First-principles data

PBE+D3 run on ordered Mg0.5Zn0.5Se (P3m1, No. 156), (11-20) face, 8.3 Å thick finished: EA = 3.69 eV
PBEsol run on MoSe2, neutral point defect Vac_Se in a sheet, simulation box of 36 atoms finished: EA = 4.35 eV
HSE06@PBE run on SnZnSSe (R3m, No. 160), nanosheet, 1L (remark: doubtful) finished: EA = 3.69 eV
HSE06 run on Pb6S5Se (C2/m, No. 12), (100) face, 12.8 Å thick finished: EA = 3.24 eV
HSE06@PBE run on Li4AlTaO6 (Amm2, No. 38), (010) face, 5.2 Å thick finished: EA = 1.25 eV
SCAN run on ordered Sb2Se1.5Te1.5, nanosheet (remark: doubtful) finished: EA = 4.41 eV
r2SCAN run on Sb2Te3 (R-3m, No. 166), nanosheet, 3-layer stack finished: EA = 4.23 eV
rev-vdW-DF2 run on PbBrI (R3m, No. 160), nanosheet, 1L (remark: doubtful) finished: EA = 4.27 eV